{"compound": "Hf2CS MAX phase", "method": "PBE", "volume [Å³ per atom]": 15.0}
{"compound": "CsPO3", "space_group": "Pnma", "method": "r2SCAN", "density [g/cm³]": 3.55, "energy above competing phases [meV/atom]": 13, "cohesive energy [eV/atom]": 4.96}
{"compound": "Ba2CuAuAs2", "space_group": "No. 164", "method": "HSE06", "density [g/cm³]": 7.12}
{"compound": "TlYF6", "space_group": "P21/m", "method": "r2SCAN", "density [g/cm³]": 6.91, "energy above competing phases [meV/atom]": 5, "cohesive energy [eV/atom]": 4.68}
{"compound": "CsRbKP", "space_group": "No. 216", "method": "r2SCAN", "density [g/cm³]": 3.39, "energy above competing phases [meV/atom]": 30, "cohesive energy [eV/atom]": 1.71}
{"compound": "Na3TaSe2S2", "space_group": "Fmm2", "method": "r²SCAN+rVV10", "remark": "the crystal is unstable", "energy given off on taking up O2 [eV per molecule]": 6.47}
{"compound": "MgGeO2(OH)2", "space_group": "No. 6", "method": "r2SCAN", "magnetic moment [μB per atom]": 0.00}
{"compound": "ordered Na0.5Li0.5OsO3", "space_group": "No. 155", "method": "r2SCAN", "volume [Å³ per atom]": 11.4}
{"compound": "Mg2Ni3F12", "space_group": "No. 148", "method": "r²SCAN+U", "remark": "the magnetic order is undecided", "largest atomic moment [μB]": 1.75, "magnetisation [T]": 0.25, "lead of parallel spins over the best other order [meV per magnetic atom]": 0.0}
{"compound": "CeCo2Al9", "space_group": "No. 191", "method": "r2SCAN", "volume [Å³ per atom]": 17.0}
{"compound": "(NH4)2S4", "space_group": "No. 122", "method": "r²SCAN+rVV10", "volume [Å³ per atom]": 13.3}
{"compound": "Th(PO4)F", "space_group": "Pnma", "method": "r2SCAN", "formation energy [eV per atom]": -3.44}
{"compound": "RbCu2As4", "space_group": "No. 131", "method": "r²SCAN+rVV10", "theoretical band gap [eV]": 0.00}
{"compound": "Sr3Fe3O8", "space_group": "No. 65", "method": "r2SCAN", "largest atomic moment [μB]": 3.42, "magnetisation [T]": 0.00, "size of the spin polarisation at Fermi level [%]": 0.0, "lead of parallel spins over the best other order [meV per magnetic atom]": -47}
{"compound": "TaVO4", "space_group": "No. 109", "method": "PBE", "magnetic moment [μB per atom]": 0.33}
{"compound": "KMn4NCl6", "space_group": "No. 28", "method": "HSE06", "formation energy [eV per atom]": -1.45}